TASK on r²SCAN geometries gives CdTe (space group F-43m) doped with 9.0×10²⁰ cm⁻³ Sb occupying 6.25% of the Te sublattice (periodic dopant array, charge state q = 0, cell fixed to the undoped r2SCAN+rVV10 lattice, no SOC) (remark: not checked against measurements) a mean energy of the Sb p level in the valence band above the valence band edge of -0.43 eV, a bottom of the Sb p level in the valence band (above the valence band edge) of -0.60 eV, a top of the antimony p level in the valence band, referenced to the valence band top of -0.18 eV, a filling of the Sb p level in the valence band of 98 % and a share on Sb of the Sb p level in the valence band of 32 %.